Crystal, Case, Method, Zero point energy (ZPE) [eV], Lowest harmonic vibrational wavenumber [cm⁻¹], Highest harmonic frequency [cm⁻¹]
gaseous VO(NH2)2, name: diamidooxovanadium, ωB97X-D3(BJ), 1.465, 114, 3662